Within PBEsol (partly with r²SCAN force constants) + T-matrix and Boltzmann transport, Cu on B's site in zinc-blende BP (F-43m) (charge -2, no free-carrier scattering, 1e20 defects/cm³) (remark: the same calculation in r2SCAN missed its lab check on dopants that give free carriers; from a small supercell, whose images affect the defect strongly) is found to have an average inverse phonon lifetime due to defects at 1.5 THz of 0.20 ns⁻¹, an average inverse phonon lifetime due to defects at 2 THz of 0.77 ns⁻¹, an average inverse phonon lifetime due to defects at 3 THz of 8.9 ns⁻¹, an average inverse phonon lifetime due to defects at 4 THz of 280 ns⁻¹, an average inverse phonon lifetime due to defects at 6 THz of 79 ns⁻¹ and an average inverse phonon lifetime due to defects at 8 THz of 110 ns⁻¹.
A Cu interstitial defect in Si (charge 0, 1 unpaired e⁻, defect conc. 1E20/cm³) was studied in PBEsol (partly with r²SCAN force constants) + T-matrix and Boltzmann transport (remark: the same calculation in r2SCAN missed its lab check; leaves out scattering by the defect's spin or reorientation; sensitive to a small gap between the defect's levels), where its average inverse phonon lifetime due to defects at 1 THz equals 0.49 ns⁻¹, its average inverse phonon lifetime due to defects at 1.5 THz equals 14 ns⁻¹, its average inverse phonon lifetime due to defects at 2 THz equals 370 ns⁻¹, its average inverse phonon lifetime due to defects at 3 THz equals 34 ns⁻¹, its average inverse phonon lifetime due to defects at 4 THz equals 52 ns⁻¹ and its average inverse phonon lifetime due to defects at 6 THz equals 67 ns⁻¹.